Formula  Case  Theory  Remark  Result
RhCl(PF3)2(ads) → RhCl(PF3)(ads) + PF3(ads) on H-covered Rh(111), initial H coverage 5.1 atoms nm⁻²  surface cell area 1.57 nm²  harmonic transition-state theory on rev-vdW-DF2  this method missed its lab check on clean surfaces' barriers; it may split as it lands; may be too fast, as any rise to the separated fragments isn't counted  log10 of the forward rate constant in s⁻¹ (200 °C) 9.9; log10 of the forward rate constant in s⁻¹ (300 °C) 10.4; log10 of the forward rate constant in s⁻¹ (400 °C) 10.8
C2 loss from cyclo[C(CC)CCH(O)CCHCH]* on Mo(111) to give cyclo[CCCH(O)CCHCH]* and C2*  -  harmonic transition-state theory on r²SCAN+rVV10//rev-vdW-DF2  the same calculation in rev-vdW-DF2 missed its lab check on barriers; the saddle has no imaginary mode on a rigid slab; the barrier may be too low, as DFT didn't follow the whole path  log10 of the forward rate constant in s⁻¹ (200 °C) 3.1; log10 of the forward rate constant in s⁻¹ (300 °C) 4.8; log10 of the forward rate constant in s⁻¹ (400 °C) 6.0; log10 of the backward rate constant in s⁻¹ (300 °C, per site at unit coverages) 4.2
H loss from (CH3)3CN* to form CH3C(CH2)(CH3)N* and H* on the Si-terminated (112) facet of tetragonal-phase MoSi2 already carrying 16.9 Si adatoms per nm²  surface cell area 1.24 nm²  harmonic transition-state theory on RPBE//rev-vdW-DF2  the surface itself rearranges; the layer rearranges into a lower form than its reference; the layer has a lower arrangement that the search missed; counts from the reactant's rearranged layer  log10 of the forward rate constant in s⁻¹ (200 °C) -10.8; log10 of the forward rate constant in s⁻¹ (300 °C) -6.7; log10 of the forward rate constant in s⁻¹ (400 °C) -3.9; log10 of the backward rate constant in s⁻¹ (300 °C, per site at unit coverages) -10.9
CH3CH2I* → C2H5* + I* on Ru(0001)  -  harmonic transition-state theory on r²SCAN+rVV10//rev-vdW-DF2  the same calculation in rev-vdW-DF2 missed its lab check on barriers; further bonds break past the saddle  log10 of the forward rate constant in s⁻¹ (200 °C) 12.3; log10 of the forward rate constant in s⁻¹ (300 °C) 12.5; log10 of the forward rate constant in s⁻¹ (400 °C) 12.6; log10 of the backward rate constant in s⁻¹ (300 °C, per site at unit coverages) -3.4; log10 of the reaction probability per collision from the gas (300 °C) 0.0
Me-amd loss from adsorbed Al(Me-amd)(C2H5)2, giving Al(C2H5)2* + Me-amd*, on Al/Ni-terminated NiAl(110)  Me-amd: N,N'-dimethylacetamidinate  harmonic transition-state theory on r²SCAN+rVV10//rev-vdW-DF2  the same calculation in rev-vdW-DF2 missed its lab check on barriers  log10 of the forward rate constant in s⁻¹ (200 °C) 10.1; log10 of the forward rate constant in s⁻¹ (300 °C) 10.6; log10 of the forward rate constant in s⁻¹ (400 °C) 11.0; log10 of the backward rate constant in s⁻¹ (300 °C, per site at unit coverages) 8.9; log10 of the reaction probability per collision from the gas (300 °C) 0.0
reaction cyclo[CH2CH2CH2CH2CH]* → cyclo[CH2CH2CH2CHCH]* + H* on Si-terminated C49-TiSi2(021) (axes a < c < b)  -  harmonic transition-state theory on rev-vdW-DF2  this method missed its lab check on barriers; the barrier may be too low, as DFT didn't follow the whole path  log10 of the forward rate constant in s⁻¹ (200 °C) -1.4; log10 of the forward rate constant in s⁻¹ (300 °C) 1.0; log10 of the forward rate constant in s⁻¹ (400 °C) 2.7; log10 of the backward rate constant in s⁻¹ (300 °C, per site at unit coverages) 2.1
cleavage of hydrogen from surface-bound AlH(CH3)2F, with Al(CH3)2F and H both staying adsorbed, on RuAl(100) terminated by aluminum  -  harmonic transition-state theory on RPBE//rev-vdW-DF2  only an estimate, as no saddle converged  log10 of the forward rate constant in s⁻¹ (200 °C) 6.8; log10 of the forward rate constant in s⁻¹ (300 °C) 7.9; log10 of the forward rate constant in s⁻¹ (400 °C) 8.7; log10 of the backward rate constant in s⁻¹ (300 °C, per site at unit coverages) 9.3
reaction of adsorbed cyclo[C(CHCH3)CHCHCHCH] with adsorbed O to adsorbed cyclo[C(CHCH2)CHCHCHCH] and OH on Ir(111)  -  harmonic transition-state theory on r²SCAN+rVV10//rev-vdW-DF2  the same calculation in rev-vdW-DF2 missed its lab check on barriers; a lower path, on which other bonds change too, may exist  log10 of the forward rate constant in s⁻¹ (200 °C, per site at unit coverages) -3.6; log10 of the forward rate constant in s⁻¹ (300 °C, per site at unit coverages) -0.6; log10 of the forward rate constant in s⁻¹ (400 °C, per site at unit coverages) 1.5; log10 of the backward rate constant in s⁻¹ (300 °C, per site at unit coverages) 0.7